Computed values

With HSEsol, we obtain for In2Hg2Cu2TeS5 in P1 (remark: doubtful: it includes the strain energy of another functional's geometry) a CuHgInTe3–CuHgInS3 mixing energy (Cm endmembers as reference) of 19.12 meV per atom.